Within r²SCAN+rVV10, CuNiSb₂Sr₂ [No. 187] is found to have a formation energy of -0.77 eV/atom.
Ag₂Au [No. 12] ((001) biaxial strain, ε = -2.25%) was studied in CHGNet 0.3.0 (machine-learned potential), where its volume equals 17.7 Å³/atom.
AsCaMg₂Sb [No. 156] was studied in r²SCAN, where its formation energy equals -0.99 eV/atom.
Within HSE, InPt₂SiSr₂ [No. 99] is found to have a calculated band gap of 0.00 eV.